Calculated properties

MACE-MPA-0 (machine-learned potential) run on cubic cesium lead trifluoride, biaxially strained by +1.5% in the (001) plane (remark: without LO-TO splitting) finished: highest optical phonon frequency at Γ = 145 cm⁻¹